Calculated properties

ordered Ga0.75Al0.25P in I212121, no. 24, N dopant on a P site (N_P) (next to 1 Al and 3 Ga), substitution level 1/16 / DD-PBE0 / calculated widest gap near the Fermi level 1.563 eV / calculated gap between filled and empty levels 1.563 eV